formula & case & functional & remark & result \\
\hline
Cl-passivated Si(110) & neutral S atom on Si's site, 1.25 nm² supercell & r2SCAN+rVV10 & this method missed its lab check; includes a rearrangement of the surface; includes the strain of a crowded layer; other bonds change too; the dopant has lost some of that site's bonds & segregation energy from the sixth atomic layer to the top atomic layer, negative if favourable -0.53 eV \\
clean (110)-oriented InAs surface & neutral Bi atom on As's site, 1.57 nm² supercell & HSE06-D3(BJ)//r2SCAN+rVV10 & r2SCAN+rVV10 missed its lab check & segregation energy from the sixth atomic layer to the top atomic layer, negative if favourable -0.63 eV; segregation energy from the sixth atomic layer to the second atomic layer, negative if favourable -0.07 eV; subsurface segregation energy from layer 6 to layer 3, negative if favored -0.11 eV; segregation energy from layer 6 to layer 4, negative if favorable -0.02 eV \\